Calculated properties

Calculations on the reaction Mo((CH3)3CN)2(N(CH3)2)2* + H* → Mo((CH3)3CN)2(N(CH3)2)* + HN(CH3)2* on Mo/Si-terminated tetragonal MoSi2(110) with rev-vdW-DF2 yield a transition-state Mo–N bond length for the bond being broken of 3.14 Å, a r(N···H) of the newly forming bond in the transition structure of 1.55 Å, an abs(ν_imag) at the TS, rigid slab of 709 cm⁻¹, a net charge on the adsorbate at the saddle point (Bader partitioning) of -0.83 e and a ΔE_ZPE‡ for the forward reaction of -0.04 eV.